Calculations on Re on Zn's site in zinc-blende ZnS (F-43m) with DFT-r2SCAN yield a distance from the Re atom to its nearest neighbour, S (charge +2) of 2.27 Å, a displacement of the Re atom from the lattice site (charge +2) of 0.03 Å, a distance from the Re atom to its nearest neighbour, S (charge +1) of 2.30 Å, a displacement of the Re atom from the lattice site (charge +1) of 0.02 Å, a distance from the Re atom to its nearest neighbour, S (charge 0) of 2.31 Å and a displacement of the Re atom from the lattice site (charge 0) of 0.12 Å.